When WMoRe₂Te₈ (#44) is calculated with MACE-MPA-0 (machine-learned potential) (remark: doubtful: it includes the strain energy of another functional's geometry), the heat of formation is 0.02 eV per atom.
We ran GGA-PBEsol on WRh2 (I4/mmm) and found that its heat of formation is -0.17 eV per atom.